Compound & Symmetry & Case & Functional & Remark & Result \\
\hline
rhombohedral KCN & R3m & at a pressure of 20 GPa & r²SCAN & - & average volume per atom 13 Å3/atom \\
monoclinic Hf2Zr2RuRh3 & Pm & Amm2-ordered, unlike-pair fraction 20% & GGA-PBEsol & - & average volume per atom 17 Å3/atom \\
Ba4ZnO5 & I4 & - & HSE & - & calculated Eg^dir 3.784 eV \\
rhombohedral EuCa6 & R-3 & (0001) biaxial strain, ε = -1.2% & PET-OMat-S (machine-learned potential) & - & average volume per atom 41 Å3/atom \\
rhombohedral K4HgP2 & R-3m & - & LDA & doubtful & hole effective mass mh* harmonically averaged over directions 2.179 m₀ \\
monoclinic Mn3Fe2IrSi6 & C2/m & - & LDA & - & calculated energy band gap 0.0 eV \\
orthorhombic TiW2Al6 & C222 & at a pressure of 6 GPa & WC & - & calculated energy band gap 0.0 eV \\
Pd2AuCoSn4 & P-3m1 & - & GGA-PBEsol & without LO-TO splitting & highest phonon wavenumber at q = 0 (without LO–TO splitting) 242 cm⁻¹ \\
In2Ga4AlSb7 & R3m & +4.5% biaxial strain in the (11-20) plane & r²SCAN & - & energy difference ΔE with respect to the unstrained lattice 37.91 meV atom⁻¹; average in-plane stress (σxx + σyy)/2 (tensile > 0) 4.131 GPa \\
tetragonal Zr3W2 & I4/mmm & -0.8% [001] uniaxial strain & HSE & - & average volume per atom 20 Å3/atom \\
trigonal Hf2CoCu3Al2 & P3m1 & +1.6% [11-20] uniaxial strain & MACE-MPA-0 (machine-learned potential) & - & average volume per atom 15 Å3/atom \\
monoclinic SrGe3Te4 & Pm & - & r2SCAN-L & - & photon energy at which the absorption coefficient reaches 10 μm⁻¹ 1.160 eV; optical reflectivity at a wavelength of 589 nm 46.73 %; n at 589 nm 4.175; k (589 nm) 2.137; n at 193 nm 1.116; k (193 nm) 1.804 \\